At the r2SCAN level, Al2Ga3P2N3 (R3m) shows a density of states N(E) averaged over approximately EF ± 0.2 eV of 0.063 states/eV per atom.

According to LDA (VWN), Hf2TaZr (Fm-3m) has a density of states N(E) averaged over approximately EF ± 0.2 eV of 1.826 states/eV per atom and an average band velocity magnitude at EF of 3.656 10⁵ m/s.

According to LDA, Pt2Nb5Ta3 (Amm2) ([010], [100] shear strain component = +3.6%) has a density of states N(E) averaged over approximately EF ± 0.2 eV of 1.071 states/eV per atom, a strain energy of 5.676 meV atom⁻¹ and a shear stress σs of 3.156 GPa.

According to HISS, D022 tantalum trialuminide (I4/mmm) has a density of states N(E) averaged over approximately EF ± 0.2 eV of 0.096 states/eV per atom.

At the r2SCAN level, Ir3Ti (Pm-3m) (with the lattice vectors of TiNi3) shows a density of states N(E) averaged over approximately EF ± 0.2 eV of 0.449 states/eV per atom, an average band velocity magnitude at EF of 6.844 10⁵ m/s, a free-carrier plasma energy averaged over all directions of 7.712 eV and a direction-averaged resistivity scaling figure of merit (ρ0λ) of 6.522 10⁻¹⁶ Ω m².

At the PBEsol level, Pd3Si (Pm-3m) shows a density of states N(E) averaged over approximately EF ± 0.2 eV of 0.294 states/eV per atom, an average band velocity magnitude at EF of 2.354 10⁵ m/s, a G_Hill of 74.99 GPa, a Young's modulus (Voigt–Reuss–Hill average) of 200.6 GPa, a C11 of 277.4 GPa and a C12 of 170.4 GPa.

At the r2SCAN level, AlTiSb (P4/nmm) shows a density of states N(E) averaged over approximately EF ± 0.2 eV of 0.734 states/eV per atom, a free-carrier plasma energy averaged over all directions of 4.367 eV, an in-plane Drude plasma frequency of 4.925 eV, a c-axis Drude plasma frequency of 2.949 eV, a direction-averaged resistivity scaling figure of merit (ρ0λ) of 11.83 10⁻¹⁶ Ω m² and a basal-plane ρλ of 9.737 10⁻¹⁶ Ω m².

According to LDA, HfTaZn2 (P4/mmm) has a density of states N(E) averaged over approximately EF ± 0.2 eV of 0.651 states/eV per atom and an average band velocity magnitude at EF of 4.093 10⁵ m/s.

At the r2SCAN+SOC level, AlHf2 (I4/mcm) shows a density of states N(E) averaged over approximately EF ± 0.2 eV of 0.930 states/eV per atom.

At the WC level, MoW3C4 (P-6m2) shows a density of states N(E) averaged over approximately EF ± 0.2 eV of 0.168 states/eV per atom.

According to HSE06, GaInZr2 (P4/mmm) has a density of states N(E) averaged over approximately EF ± 0.2 eV of 0.458 states/eV per atom, an average band velocity magnitude at EF of 5.773 10⁵ m/s, a G_Hill of 58.10 GPa, a Young's modulus (Voigt–Reuss–Hill average) of 147.5 GPa, a C11 of 186.8 GPa and a C12 of 67.62 GPa.

At the SOGGA level, ScHfCu4 (P4/mmm) (on the lattice of ScHfAu4) shows a density of states N(E) averaged over approximately EF ± 0.2 eV of 0.444 states/eV per atom.